Formula  Symmetry  Case  Method  Result
SrBiO2F  P21/m  at 300 K  r²SCAN  median vg (heat carriers, lowest-κ direction) 1.2 km/s; median lifetime of the phonons responsible for heat conduction along the hardest heat-flow direction 16 ps
Y4O4S3  Amm2, No. 38  temp. 300 K  r²SCAN  median heat-carrier speed in the most thermally conductive direction 2.2 km/s; median lifetime of phonons carrying heat along the best-conducting direction 5.3 ps
Ba2Ca2As2O  I4/mmm, No. 139  temp. 600 K  r²SCAN+rVV10  median heat-carrier speed in the most thermally conductive direction 1.9 km/s; median lifetime of phonons carrying heat along the best-conducting direction 4.9 ps
NaP2  C2/m, No. 12  temp. 600 K  r²SCAN  median vg (heat carriers, lowest-κ direction) 1.6 km/s; median lifetime of the phonons responsible for heat conduction along the hardest heat-flow direction 1.8 ps
mercuric molybdate  C2/c, No. 15  temp. 300 K  r²SCAN  median vg (heat carriers, lowest-κ direction) 1.2 km/s; median lifetime of the phonons responsible for heat conduction along the hardest heat-flow direction 12 ps
La2Pd2AsPO2  P4mm, No. 99  temp. 300 K  r²SCAN  median vg (heat carriers, lowest-κ direction) 1.9 km/s; median lifetime of the phonons responsible for heat conduction along the hardest heat-flow direction 20 ps
Na2NiO2  Cmc21, No. 36  temp. 600 K  r²SCAN+U  median heat-carrier speed in the most thermally conductive direction 3.9 km/s; median lifetime of phonons carrying heat along the best-conducting direction 1.2 ps
RbGaH2  Pnma, No. 62  temp. 300 K  r²SCAN  median heat-carrier speed in the most thermally conductive direction 1.6 km/s; median lifetime of phonons carrying heat along the best-conducting direction 4.9 ps
NiPdGaF6  C2/c, No. 15  temp. 600 K  r²SCAN+U  median vg (heat carriers, lowest-κ direction) 1.1 km/s; median lifetime of the phonons responsible for heat conduction along the hardest heat-flow direction 4.3 ps
KMnP  P4/nmm, No. 129  temp. 600 K  r²SCAN  median heat-carrier speed in the most thermally conductive direction 2.4 km/s; median lifetime of phonons carrying heat along the best-conducting direction 7.3 ps
hafnium trisulphide  P21/m, No. 11  temp. 600 K  r²SCAN+rVV10  median vg (heat carriers, lowest-κ direction) 1.5 km/s; median lifetime of the phonons responsible for heat conduction along the hardest heat-flow direction 40 ps
NpOCl4  I4/m, No. 87  temp. 300 K  r²SCAN+rVV10  median vg (heat carriers, lowest-κ direction) 1.2 km/s; median lifetime of the phonons responsible for heat conduction along the hardest heat-flow direction 5.9 ps
CsAs4O6I  P6/mmm, No. 191  temp. 300 K  r²SCAN+rVV10  median vg (heat carriers, lowest-κ direction) 1.4 km/s; median lifetime of the phonons responsible for heat conduction along the hardest heat-flow direction 15 ps
BiSe2  C2/m  at 300 K  r²SCAN+rVV10  median vg (heat carriers, lowest-κ direction) 1.1 km/s; median lifetime of the phonons responsible for heat conduction along the hardest heat-flow direction 17 ps
RbMgAuSe2  Cmme, No. 67  temp. 300 K  r²SCAN+rVV10  median vg (heat carriers, lowest-κ direction) 1.1 km/s; median lifetime of the phonons responsible for heat conduction along the hardest heat-flow direction 6.1 ps
Mg2Al2Te2Se3  P-3m1, No. 164  temp. 300 K  r²SCAN+rVV10  median heat-carrier speed in the most thermally conductive direction 1.7 km/s; median lifetime of phonons carrying heat along the best-conducting direction 11 ps
SrRuOsO6  P312  at 600 K  r²SCAN  median vg (heat carriers, lowest-κ direction) 1.5 km/s; median lifetime of the phonons responsible for heat conduction along the hardest heat-flow direction 5.6 ps
Sr5Sn2P6  Pbam, No. 55  temp. 300 K  r²SCAN+rVV10  median heat-carrier speed in the most thermally conductive direction 1.6 km/s; median lifetime of phonons carrying heat along the best-conducting direction 9.0 ps
BaZnMnTe3  Cmcm, No. 63  temp. 300 K  r²SCAN+rVV10  median heat-carrier speed in the most thermally conductive direction 1.2 km/s; median lifetime of phonons carrying heat along the best-conducting direction 3.7 ps
BaMn(PO4)2  P-3, No. 147  temp. 600 K  r²SCAN+U  median heat-carrier speed in the most thermally conductive direction 2.4 km/s; median lifetime of phonons carrying heat along the best-conducting direction 1.4 ps
CsErSiS4  P212121  at 300 K  r²SCAN+rVV10  median vg (heat carriers, lowest-κ direction) 1.3 km/s; median lifetime of the phonons responsible for heat conduction along the hardest heat-flow direction 13 ps
Ba5CrN5  C2/m, No. 12  temp. 300 K  r²SCAN+rVV10  median vg (heat carriers, lowest-κ direction) 1.1 km/s; median lifetime of the phonons responsible for heat conduction along the hardest heat-flow direction 36 ps
Ge2TeSe  Pm, No. 6  temp. 300 K  r²SCAN+rVV10  median heat-carrier speed in the most thermally conductive direction 1.5 km/s; median lifetime of phonons carrying heat along the best-conducting direction 5.8 ps
Rb2ZnGeSe4  I-42m  at 600 K  r²SCAN+rVV10  median heat-carrier speed in the most thermally conductive direction 1.6 km/s; median lifetime of phonons carrying heat along the best-conducting direction 2.5 ps
aluminium phosphite  P63/m, No. 176  temp. 300 K  r²SCAN  median vg (heat carriers, lowest-κ direction) 2.1 km/s; median lifetime of the phonons responsible for heat conduction along the hardest heat-flow direction 19 ps
PtTe  R-3m, No. 166  temp. 600 K  r²SCAN+rVV10  median heat-carrier speed in the most thermally conductive direction 1.3 km/s; median lifetime of phonons carrying heat along the best-conducting direction 20 ps
La2Ta2O7F2  C2/m, No. 12  temp. 600 K  r²SCAN  median heat-carrier speed in the most thermally conductive direction 2.5 km/s; median lifetime of phonons carrying heat along the best-conducting direction 2.4 ps
Sr2CaAl2P4  C2/m, No. 12  temp. 600 K  r²SCAN  median vg (heat carriers, lowest-κ direction) 2.4 km/s; median lifetime of the phonons responsible for heat conduction along the hardest heat-flow direction 5.4 ps
NaLaSe2  R-3m, No. 166  temp. 300 K  r²SCAN+rVV10  median heat-carrier speed in the most thermally conductive direction 1.5 km/s; median lifetime of phonons carrying heat along the best-conducting direction 9.7 ps
HoBi2O4I  P4/mmm  at 300 K  r²SCAN  median vg (heat carriers, lowest-κ direction) 1.5 km/s; median lifetime of the phonons responsible for heat conduction along the hardest heat-flow direction 43 ps
CrPSe4  C2/m  at 300 K  r²SCAN+rVV10  median heat-carrier speed in the most thermally conductive direction 1.9 km/s; median lifetime of phonons carrying heat along the best-conducting direction 30 ps
TbBi2O4I  P4/mmm  at 300 K  r²SCAN  median vg (heat carriers, lowest-κ direction) 1.5 km/s; median lifetime of the phonons responsible for heat conduction along the hardest heat-flow direction 39 ps